DFT results

[r²SCAN] Cr3Pd12In (P4/mmm): largest spin moment within a sphere = 3.45 μB